First-principles data

crystal; symmetry; case; theory; result
γ-Sr2GeSe4; -; ε_biax = -2.25% in the (001) plane, all other strains zero; PBEsol; "energy relative to the unstrained cell 6.135 meV/atom; mean in-plane stress, positive in tension -1.638 GPa"
In3AsS3; Cm, monoclinic; uniaxial strain ε = +1.5% along [001]; AM05; "energy relative to the unstrained cell 0.904 meV/atom; uniaxial stress, positive in tension 0.678 GPa"